DFT results

* Zn-doped antipolar orthorhombic Pbca Hf₀.₅Zr₀.₅O₂ with 3.12% Zn on the cation sites and 1.56% charge-compensating O vacancies on the O sites, coherent with the (001) plane of the polar phase at -2% biaxial strain, in its own most stable orientation, one SQS supercell (Zr₁₆Hf₁₅ZnO₆₃): DFT (PBEsol) (remark: not checked against measurements) energy relative to the polar Pca21 film -38.9 meV per formula unit
* tetragonal (P42/nmc) ZrO2 with Sc on 12.5% of the cation sites and compensating vacancies on 3.12% of the O sites, clamped to the polar phase's (001) plane at 0% biaxial strain, in its own lowest orientation, one quasi-random Zr28Sc4O62 cell: DFT-LDA (remark: the same calculation in r2SCAN+rVV10 missed its lab check) energy relative to the polar Pca21 film -21.5 meV per formula unit
* Hf₀.₅Zr₀.₅O₂ in the tetragonal P42/nmc structure with Ba replacing 3.12% of the cations, charge-balanced by vacancies on 1.56% of the O sites, coherent with the (001) plane of the polar phase at -2% biaxial strain, in its own most stable orientation, one SQS supercell (Zr₁₆Hf₁₅BaO₆₃): DFT (PBEsol) (remark: the same calculation in r2SCAN+rVV10 missed its lab check; the tetragonal cell is distorted, and is tetragonal only on average) energy relative to the polar Pca21 film 35.0 meV per formula unit
* polar orthorhombic (Pca21) Hf0.5Zr0.5O2 with Er on 6.25% of the cation sites and compensating vacancies on 1.56% of the O sites, clamped to the polar phase's (001) plane at 0% biaxial strain, in its own lowest orientation, one quasi-random Hf15Zr15Er2O63 cell: DFT (PBEsol) (remark: not checked against measurements) energy relative to the polar Pca21 film 0.0 meV per formula unit
* yttrium and niobium co-doped HfO₂, antipolar orthorhombic phase (Pbca), at 6.25% and 6.25% of cation sites, respectively, coherent with the (001) plane of the polar phase at +2% biaxial strain, in its own most stable orientation, one SQS supercell (Hf₂₈Y₂Nb₂O₆₄): r2SCAN+rVV10 (remark: not checked against measurements) energy relative to the polar Pca21 film -22.6 meV per formula unit
* non-polar orthorhombic (Pbcn) HfO2 with Ti on 6.25% of the cation sites, clamped to the polar phase's (001) plane at +1% biaxial strain, in its own lowest orientation, one quasi-random Hf30Ti2O64 cell: DFT (r2SCAN) (remark: not checked against measurements) energy relative to the polar Pca21 film 50.6 meV per formula unit
* Ba-doped antipolar orthorhombic Pbca Hf₀.₅Zr₀.₅O₂ with 6.25% Ba on the cation sites and 3.12% charge-compensating O vacancies on the O sites, coherent with the (001) plane of the polar phase at +2% biaxial strain, in its own most stable orientation, one SQS supercell (Hf₁₅Zr₁₅Ba₂O₆₂): DFT-LDA (remark: not checked against measurements) energy relative to the polar Pca21 film -41.5 meV per formula unit
* Y-doped antipolar orthorhombic Pbca ZrO₂ with 12.5% Y on the cation sites and 3.12% charge-compensating O vacancies on the O sites, coherent with the (001) plane of the polar phase at -2% biaxial strain, in its own most stable orientation, one SQS supercell (Zr₂₈Y₄O₆₂): DFT (r2SCAN) (remark: not checked against measurements; a more distorted form of the stress-free polar phase is lower) energy relative to the polar Pca21 film -45.2 meV per formula unit
* HfO₂ (polar orthorhombic, No. 29) doped with La and Ta on 6.25% and 6.25% of the cation sites respectively, coherent with the (001) plane of the polar phase at +2% biaxial strain, in its own most stable orientation, one SQS supercell (Hf₂₈La₂Ta₂O₆₄): HSE06 on r2SCAN+rVV10 geometries (remark: not checked against measurements) energy relative to the polar Pca21 film -9.4 meV per formula unit
* ZrO₂ in the tetragonal P42/nmc structure with Zn replacing 3.12% of the cations, charge-balanced by vacancies on 1.56% of the O sites, coherent with the (001) plane of the polar phase at -2% biaxial strain, in its own most stable orientation, one SQS supercell (Zr₃₁ZnO₆₃): r2SCAN+rVV10 (remark: this method missed its lab check) energy relative to the polar Pca21 film 4.9 meV per formula unit
* polar orthorhombic (Pca21) ZrO2 with N on 3.12% of the anion sites and compensating vacancies on 1.56% of the O sites, clamped to the polar phase's (111) plane at 0% biaxial strain, in its own lowest orientation, Zr32O61N2 cell: DFT (PBEsol) (remark: not checked against measurements) energy relative to the polar Pca21 film 0.0 meV per formula unit
* Hf₀.₅Zr₀.₅O₂ (polar orthorhombic Pca2₁) doped with Sr on 6.25% of the cation sublattice and charge-balanced by vacancies on 3.12% of O sites, coherent with the (111) plane of the polar phase at -2% biaxial strain, in its own most stable orientation, one SQS supercell (Hf₁₅Zr₁₅Sr₂O₆₂): r2SCAN+rVV10 (remark: not checked against measurements) energy relative to the polar Pca21 film 0.0 meV per formula unit
* Sn-doped antipolar orthorhombic Pbca Hf₀.₅Zr₀.₅O₂ with 6.25% of the cation sites occupied by Sn, coherent with the (111) plane of the polar phase at -2% biaxial strain, in its own most stable orientation, one SQS supercell (Hf₁₅Zr₁₅Sn₂O₆₄): DFT (r2SCAN) (remark: not checked against measurements) energy relative to the polar Pca21 film -20.8 meV per formula unit
* monoclinic (P21/c) HfO2 with Ce on 12.5% of the cation sites, clamped to the polar phase's (001) plane at +2% biaxial strain, in its own lowest orientation, one quasi-random Hf28Ce4O64 cell: DFT-LDA (remark: not checked against measurements) energy relative to the polar Pca21 film -52.2 meV per formula unit
* tin-doped ZrO₂ in the polar Pca2_1 phase, Sn on 6.25% of cation sites, coherent with the (111) plane of the polar phase at -2% biaxial strain, in its own most stable orientation, one SQS supercell (Zr₃₀Sn₂O₆₄): DFT-LDA (remark: not checked against measurements) energy relative to the polar Pca21 film -0.4 meV per formula unit
* tetragonal (P42/nmc) HfO2 with In on 6.25% of the cation sites and compensating vacancies on 1.56% of the O sites, clamped to the polar phase's (111) plane at 0% biaxial strain, in its own lowest orientation, one quasi-random Hf30In2O63 cell: DFT (PBEsol) (remark: the same calculation in r2SCAN+rVV10 missed its lab check; the tetragonal cell is distorted, and is tetragonal only on average) energy relative to the polar Pca21 film 44.5 meV per formula unit